Calculated properties

isolated Be⁰–Mn⁰ atom pair, energetically lowest electronic state obtained
functional: scalar-relativistic r2SCAN
HOMO level at 0.8 Å separation: -2.15 eV
HOMO level at 0.9 Å separation: -3.93 eV
HOMO level at 1 Å separation: -4.58 eV
HOMO level at 1.1 Å separation: -5.16 eV
HOMO level at 1.2 Å separation: -5.49 eV
HOMO level at 1.3 Å separation: -5.33 eV

isolated C⁰–Mo⁰ atom pair, energetically lowest electronic state obtained
functional: scalar-relativistic r2SCAN
HOMO level at 0.4 Å separation: -2.89 eV
HOMO level at 0.45 Å separation: -2.65 eV
HOMO level at 0.5 Å separation: -2.45 eV
HOMO level at 0.6 Å separation: -2.21 eV
HOMO level at 0.7 Å separation: -3.43 eV
HOMO level at 0.8 Å separation: -2.38 eV

isolated Lu⁰–Ir⁰ atom pair, energetically lowest electronic state obtained
functional: scalar-relativistic r2SCAN
HOMO level at 0.45 Å separation: -3.27 eV
HOMO level at 0.5 Å separation: -2.99 eV
HOMO level at 0.6 Å separation: -2.45 eV
HOMO level at 0.7 Å separation: -2.47 eV
HOMO level at 0.8 Å separation: -2.53 eV
HOMO level at 0.9 Å separation: -2.98 eV

an isolated pair of neutral Mo and Te atoms, lowest electronic state found
functional: scalar-relativistic r2SCAN
HOMO level at 0.8 Å separation: -4.14 eV
HOMO level at 0.9 Å separation: -4.14 eV
HOMO level at 1 Å separation: -3.86 eV
HOMO level at 1.1 Å separation: -3.91 eV
HOMO level at 1.2 Å separation: -3.98 eV
HOMO level at 1.3 Å separation: -3.92 eV